Calculated properties

formula; method; formation energy from the elements [eV per atom]
Y2C electride; r2SCAN meta-GGA; -0.48